When Ga3InZn4Ca2 (C222) is calculated with DFT (PBEsol), the DOS near EF (about ±0.4 eV) is 0.330 states/eV per atom.
When Lu substituting for Y in Sn9Y2Mg (P4/mmm) (substituted fraction x = 1/4) is calculated with r2SCAN meta-GGA, the DOS near EF (about ±0.4 eV) is 0.435 states/eV per atom.
We ran TASK on Hf6Zr2CN7 (Pmmm) and found that its DOS near EF (about ±0.4 eV) is 0.250 states/eV per atom.
We ran HSE06 hybrid DFT on Au2Ni4Mn2N (I4/mmm) (remark: not the ground state) and found that its DOS near EF (about ±0.4 eV) is 0.187 states/eV per atom, its spin polarization around the Fermi energy is 11.78 % and its largest atomic spin magnetic moment is 3.719 μ_B.
We ran HSE06 hybrid DFT on a neutral N interstitial in calcite-type TiBO3 (R-3c) (40-atom cell) and found that its DOS near EF (about ±0.4 eV) is 0.082 states/eV per atom, its spin polarization around the Fermi energy is 46.81 %, its total magnetization of the cell is 5 μ_B and its largest atomic spin magnetic moment is 0.778 μ_B.
When Ta2Zr2Mg5 (Immm) is calculated with r2SCAN+rVV10, the DOS near EF (about ±0.4 eV) is 0.620 states/eV per atom.
When a neutral Sn vacancy (10-fold site) in PdNi2Sn4 (R-3m) (28-atom cell) is calculated with r2SCAN meta-GGA, the DOS near EF (about ±0.4 eV) is 0.389 states/eV per atom.
We ran r2SCAN meta-GGA on neutral antisite Ti on the Al sublattice (site 1 of 3) in Al5TaTi4 (P2/m) (periodic cell with 30 atoms) and found that its DOS near EF (about ±0.4 eV) is 0.776 states/eV per atom.
When ZnTi2N (P6_3/mmc) is calculated with DFT-LDA, the DOS near EF (about ±0.4 eV) is 0.563 states/eV per atom.
When Ga substituting for Fe (site 1 of 2) in Fe3O4 (triiron tetraoxide) (Amm2) (substituted fraction x = 1/18) is calculated with OFR2, the DOS near EF (about ±0.4 eV) is 0.360 states/eV per atom, the spin polarization around the Fermi energy is -16.51 %, the total magnetization of the cell is 5.006 μ_B and the largest atomic spin magnetic moment is 3.754 μ_B.
When Sc substituting for Ti in Ti4Ir7Si6 (Im-3m) (1 in 8) is calculated with r2SCAN+D3(BJ)-ATM, the DOS near EF (about ±0.4 eV) is 0.420 states/eV per atom.
When Zn substituting for Cu (next to 3 In and 6 Y) in InCuY (P31m) (substituted fraction x = 1/9) is calculated with HSE06 hybrid DFT, the DOS near EF (about ±0.4 eV) is 0.414 states/eV per atom.
We ran DFT-LDA on neutral antisite Ga on the vanadium sublattice (site 1 of 4) in GaV8C4 (P-1) (periodic cell with 26 atoms) and found that its DOS near EF (about ±0.4 eV) is 0.685 states/eV per atom.
When Zr substituting for Hf (next to 6 Au and 4 Rh) in Au3RhHf2 (P4mm) (substituted fraction x = 1/8) is calculated with MS1, the DOS near EF (about ±0.4 eV) is 0.419 states/eV per atom.
When Na substituting for Sc in NaCl-type scandium monoselenide (substituted fraction x = 1/16) is calculated with BEEF-vdW, the DOS near EF (about ±0.4 eV) is 0.642 states/eV per atom.
We ran r2SCAN meta-GGA on N substituting for O (3-fold site) in Bi2RuNaO6 (R3) (substituted fraction x = 1/18) and found that its DOS near EF (about ±0.4 eV) is 0.403 states/eV per atom.